| Compound | System | Theory | Remark | Surface density of contacts between the film's O and the electrode's Nb [per nm²] | Minimum distance between O in the film and Nb in the electrode [angstrom] | Average O(film)–Nb(electrode) contact distance [angstrom] | Surface density of contacts between the film's K and the electrode's O [per nm²] | Minimum distance between K in the film and O in the electrode [angstrom] | Average K(film)–O(electrode) contact distance [angstrom] |
|---|---|---|---|---|---|---|---|---|---|
| a shorted capacitor of tetragonal (P4mm) KNbO3 (001) between NbO2-ended SrNbO3(001) electrodes | 17 cation planes thick, ending in KO, cubic perovskite SrNbO3 strained to fit the film, started as one domain, polarity named as it started, at the interface that the polarization points away from | r2SCAN+rVV10 | not checked against measurements; the film split into two opposed domains, so its polarization and field are only means | 6.3 | 1.85 | 1.85 | 25.4 | 3.02 | 3.02 |